Computed values

r²SCAN run on MgHf2O5 [Cmcm], (100) surface, ending in MgHf2O5 over MgHf2O5, from the bulk band edges finished: ionisation energy = 6.52 eV
HSE run on ThPtSn [F4̄3m], (100)-oriented surface, ThSn-terminated, with Pt beneath, from the bulk band edges finished: ionisation energy = 4.01 eV